L12 Al3Sc
functional: PBEsol
DOS within ~0.4 eV of EF: 0.325 states/eV per atom

ilmenite SnZnO3(11-20) surface, 8.0 Å film
functional: rigid-ion Morse (force field)
surface energy σ: 1.80 J/m2

Sn2CuLi2, (001) slab, about 10 Å thick, with In for the outermost Li
functional: SCAN+rVV10
remark: doubtful
DOS within ~0.2 eV of EF: 0.410 states/eV per atom

V6PtIn (Pm-3), Au substituting for Pt, 1 in 4
functional: r2SCAN
DOS within ~0.4 eV of EF: 1.197 states/eV per atom

Ni2Pt2Co(11-20) surface (R3m), 6.6 Å film
functional: EAM (force field)
surface energy σ: 2.28 J/m2

Al2In2PSbAs2 (Cmm2)
functional: TASK
orientationally averaged effective hole mass (harmonic average): 0.222 m_e

Ni6VNb (P-6m2)
functional: LDA
remark: doubtful: it includes the strain energy of another functional's geometry
mixing energy relative to VNi3 and NbNi3 in the P63/mmc structure: 16.01 meV per atom

BiAs3Se6 (P21/m)
functional: PBEsol
orientationally averaged effective hole mass (harmonic average): 0.512 m_e

Sc3Te4 (C2/m)
functional: SOGGA
DOS within ~0.2 eV of EF: 0.527 states/eV per atom

La6NO5(010) surface (C2/m), 16.3 Å film
functional: r2SCAN
DOS within ~0.2 eV of EF: 0.569 states/eV per atom

VNbO4 (P2/c)
functional: v2-sregTM
max. atomic spin moment ms: 1.750 Bohr magnetons

HfBaSe3 (Cmcm)
functional: r²SCAN+SOC
orientationally averaged effective hole mass (harmonic average): 0.758 m_e